First-principles data

HSE06 predicts that Sb on Ge's site in free-standing monolayer GeS (puckered) (remark: such sites, shapes and spins missed their lab check) has a total spin moment, charge state +1 of 0.0 μ_B, a Sb–S bond length to the nearest neighbor (q = +1) of 2.46 Å, a Bader charge on Sb (q = +1) of 1.27 e, a total spin moment, charge state 0 of 1 μ_B, a Sb–S bond length to the nearest neighbor (q = 0) of 2.46 Å and a Bader charge on Sb (q = 0) of 0.93 e.